Calculated properties

compound, symmetry, case, method, result
monoclinic AgCNS, C2/c, at 4 GPa, MN15, calculated min. direct gap 5.258 eV
Ga4N3P, Cm, -, r²SCAN+D3(BJ)-ATM, V/N 13.3 Å3/atom
triclinic ZnHg3W2O8, P1, -, MACE-MPA-0+D3(BJ) (machine-learned potential), transverse acoustic velocity v_T in polycrystalline form 1.467 km/s; Θ_D (elastic) 193.6 K
trigonal Hf3TiCN3, P3m1, -, PET-OMat-S (machine-learned potential), V/N 11.4 Å3/atom
Zr4Ag, I4/mmm, -, DFT-PBEsol, 300 K lattice-scattering resistivity in the basal plane 51.04 μΩ cm; 300 K lattice-scattering resistivity along c 62.72 μΩ cm; e-ph coupling constant 0.607; electron mean free path at 300 K 3.662 nm
tetragonal BaCaMo2O8, I-4, -, DFT-r2SCAN, V/N 14.9 Å3/atom
KRbSiF2Cl4, Cm, -, HSE06+BSE, binding energy E_bind of the lowest momentum-direct exciton 1.675 eV; first bright exciton energy E_X 4.958 eV; n_BSE(589 nm) 1.702
MgGaAlO4, R3m, -, r²SCAN+rVV10, E_form -2.81 eV/atom
cubic MgY3O, Pm-3m, -, DFT (LDA), density of electronic states g(E) within roughly 0.2 eV on either side of the Fermi level 0.639 states/eV per atom
L12 MnNi3, -, +2% uniaxial strain along [110], MEAM (force field), E_strained − E_unstrained 2.554 meV/atom; uniaxial tensile stress (negative in compression) 3.519 GPa
orthorhombic CrMo2Fe6Si3, Immm, -, optPBE-vdW, net spin moment 0.46 μB per atom
SnZrF6, R-3, -, evGW0@r²SCAN, calculated min. direct gap 7.851 eV